DFT results

AlBP2 (space group P-4m2), -0.5% biaxial strain in the (001) plane | PET-OMAD-S (machine-learned potential) | elastic strain energy 0.433 meV/atom | average of the two in-plane principal stresses (tension taken as positive) -0.908 GPa
tetragonal HfPdNi2Ge2 (space group P4mm, No. 99), +1% biaxial strain in the (001) plane | PBEsol | elastic strain energy 0.982 meV/atom | average of the two in-plane principal stresses (tension taken as positive) 1.253 GPa
BeAg2GeS4 (space group I-4), +2.25% shear strain between [110] and [001] | PBEsol | elastic strain energy 0.818 meV/atom | shear stress τ 0.610 GPa
rhombohedral Rb3K3TeS2Se3 (space group R3, No. 146), +1.5% uniaxial strain along [1-100] | r²SCAN | elastic strain energy 0.529 meV/atom | axial stress under uniaxial loading (tensile positive) 0.309 GPa
rhombohedral In2Sb2S3Se3 (space group R3m, No. 160), +2% biaxial strain in the (0001) plane | rVV10 | elastic strain energy 5.963 meV/atom | average of the two in-plane principal stresses (tension taken as positive) 1.813 GPa
cubic MgZn3O4 (space group P-43m, No. 215), -1.5% uniaxial strain along [001] | PBEsol | elastic strain energy 0.532 meV/atom | axial stress under uniaxial loading (tensile positive) -0.765 GPa
2H-SiC (space group P63mc), +4.5% shear strain between [1-100] and [11-20] | r²SCAN+D4 | elastic strain energy 13.93 meV/atom | shear stress τ 9.654 GPa
orthorhombic AlBNP (space group Pmc2_1, No. 26), -1.5% biaxial strain in the (100) plane | r²SCAN | elastic strain energy 6.472 meV/atom | average of the two in-plane principal stresses (tension taken as positive) -5.886 GPa
orthorhombic B4P3N (space group Imm2, No. 44), +3% biaxial strain in the (010) plane, other dimensions held | r²SCAN+rVV10 | elastic strain energy 45.69 meV/atom | average of the two in-plane principal stresses (tension taken as positive) 15.47 GPa
Ru2Co2Ni (space group P2/m), -3% biaxial strain in the (001) plane, other dimensions held | CHGNet 0.3.0 (machine-learned potential) | elastic strain energy 40.11 meV/atom | average of the two in-plane principal stresses (tension taken as positive) -18.94 GPa
zinc-blende AlP (space group F-43m), +3% biaxial strain in the (111) plane | GFN1-xTB (tight binding) | elastic strain energy 16.48 meV/atom | average of the two in-plane principal stresses (tension taken as positive) 3.957 GPa
trigonal niobium subcarbide (Nb2C) (space group P-3m1, No. 164), +2.4% biaxial strain in the (10-10) plane | SevenNet-0 (machine-learned potential) | elastic strain energy 14.12 meV/atom | average of the two in-plane principal stresses (tension taken as positive) 6.553 GPa
hexagonal CuZnAs (space group P6_3mc, No. 186), +0.8% biaxial strain in the (11-20) plane | HSE06 | elastic strain energy 0.838 meV/atom | average of the two in-plane principal stresses (tension taken as positive) 0.900 GPa
monoclinic WAlO4 (space group C2/m, No. 12), +2% biaxial strain in the (001) plane, other dimensions held | PET-OMAD-S+D3(BJ) (machine-learned potential) | elastic strain energy 13.25 meV/atom | average of the two in-plane principal stresses (tension taken as positive) 10.48 GPa
rock salt tin monotelluride, -1% biaxial strain in the (111) plane | LDA | elastic strain energy 1.485 meV/atom | average of the two in-plane principal stresses (tension taken as positive) -0.786 GPa
tetragonal GaAl2As3 (space group I-4m2, No. 119), -2% uniaxial strain along [001] | r²SCAN | elastic strain energy 2.336 meV/atom | axial stress under uniaxial loading (tensile positive) -1.581 GPa